HSE06 on r²SCAN+rVV10 geometries gives (Ca, Si) co-doped layered hexagonal AlN with 16.7% Ca and 16.7% Si on the cation sites, layers held flat (wz (0001) in-plane lattice, ε_∥ = 0%, 1 SQS, Al32Ca8Si8N48) (remark: not checked against measurements) an energy relative to the wurtzite film of 483.9 meV per formula unit.

r²SCAN+rVV10 gives lutetium-doped GaN, hexagonal BN-like polymorph with planarity enforced, 33.3% cation-site doping (wz (0001) in-plane lattice, ε_∥ = -3%, 1 SQS, Ga32Lu16N48) (remark: not checked against measurements) an energy relative to the wurtzite film of 467.4 meV per formula unit.